Simulation summary

1. rutile GeO₂:Cl (P42/mnm) with Cl_O on 1.04% of O sites, 7.5×10²⁰ cm⁻³, periodic array of neutral dopants, at the undoped r2SCAN lattice, no spin-orbit coupling: LAK on r²SCAN geometries (remark: not checked against measurements) Ω_cell × rms electron–dopant matrix element Mkk′ for k and k′ 0.62 Å⁻¹ apart at 1.07 eV from the band edge 89 eV Å³
2. clean (10-10)-oriented GaN surface, C atom (in CH3; bonded to 3 H, and to Ga of the surface; one of 2 alike) of reacted GaMe3 (split into CH3Ga (on Ga and N) and 2 × CH3 (on Ga)), coverage 1.01 per nm²: r²SCAN+rVV10 (remark: other products may be lower) internuclear distance of the carbon-hydrogen bond 1.09 angstrom, adsorbate–substrate bond distance d(C–Ga) 1.97 angstrom, Δz above the uppermost heavy atom of the adsorbate-free surface 2.0 angstrom
3. clean (111) surface of rhodium, Si atom (bonded to O and 3 C) of intact adsorbed SiMe3(OH), coverage 1.01 per nm²: RPBE ΔSCF on r²SCAN+rVV10 geometries (remark: not checked against measurements; the hole is probably overscreened in this small cell) core-level Si 2p3/2 binding-energy shift (relative to Si bonded to O and 3 C in gaseous SiMe3(OH), after adding the adsorbate-free surface's work function) -0.35 eV
4. gaseous Ti2(hmds)2(C3H9NSi)2(NMe2)2 (C3H9NSi has SMILES C[Si](C)(C)[N-2]), from the crystal with space group C2/c, 2 formula units per primitive cell: r²SCAN on an unrelaxed geometry taken from a crystal energy difference E(S = 1) minus E(S = 0) 229 kJ mol⁻¹, energy difference E(S = 2) minus E(S = 0) 569 kJ mol⁻¹, energy difference E(S = 3) minus E(S = 0) 989 kJ mol⁻¹
5. Al vacancy near the pseudomorphic Al₀.₅Ga₀.₅N/GaN(0001) interface, 1.6 Å into the Al0.5Ga0.5N from interface 1, the Ga face, (0001), of GaN against Al0.5Ga0.5N, at a site bonded to 4 N: TASK (remark: one site in one model; one charge is only metastable; the defect moves or rebonds away from this site; a broken-symmetry spin state; the same calculation in HSE06 missed its lab check) defect transition level (+2/+1) above EV of GaN -0.08 eV
6. elementary step *SiH₂Br₂ → *SiH₂Br + *Br on the Si/Ti-terminated (131) facet of TiSi₂ (C54 structure, a < b < c): RPBE//rev-vdW-DF2 (remark: not checked against measurements; an adsorbate has partly split) surface reaction energy ΔE, each adsorbate in its own cell -1.16 eV
7. Ge(100)-(2×1):H,SH (one of each per dimer, SH at the same end of every dimer in a row), band of the symmetric C-H stretch of CH3 bonded to Si (3 modes per cell) at the reacting site after the step S-H* + SiMe3(NMe2) → S-SiMe3* + HNMe2, 1.3 nm² cell: rev-vdW-DF2 (remark: the product may have lower forms) average length of the stretching bonds 1.103 angstrom
8. amorphous In-Ga-Zn oxide (In:Ga:Zn = 2:3:1), O atom (bonded to 1 In, 1 Ga and 1 Zn; 3.18 Å from the defect) at interstitial H (charge -1; as H on metal; nearest metals Ga at 1.7 Å, Zn at 1.7 Å, Ga at 2.5 Å, In at 3.5 Å and In at 3.6 Å): LAK on r²SCAN geometries (remark: such values missed their lab check; a learned potential made the glass; usually not the lowest form at this charge; includes a lasting rearrangement of the glass) ¹⁷O NMR quadrupolar coupling parameter C_Q 4.86 MHz